Calculated properties

When W thermal ALD on W(110) with WCl<sub>5</sub> as the precursor and Al(CH<sub>3</sub>)<sub>3</sub> as the co-reactant (doses: 10 Pa for 2 s then 100 Pa for 10 s, with 5 s purges) is calculated with a mean-field microkinetic model on optB88-vdW//rev-vdW-DF2 (worse than guessing on published processes) (remark: this model missed its lab check; saturation is unsure, as dense layers rebuild the surface; no growth of W, with solid C favoured; that may be false, as this functional puts deposition too far uphill), the net W gain per ALD cycle at a substrate temperature of 100 °C is 0.00 atoms/nm², the net W gain per ALD cycle at a substrate temperature of 200 °C is 0.00 atoms/nm², the net W gain per ALD cycle at a substrate temperature of 300 °C is 0.00 atoms/nm² and the net W gain per ALD cycle at a substrate temperature of 400 °C is 0.00 atoms/nm².